Crystal  Space group  Theory  Remark  ΔEf [eV atom⁻¹]
Al6S7  P21/m  optB88-vdW  doubtful: it includes the strain energy of another functional's geometry  -1.11
rubidium lithium oxide (RbLiO)  P6₃/mmc  MACE-MPA-0 (machine-learned potential)  -  -1.34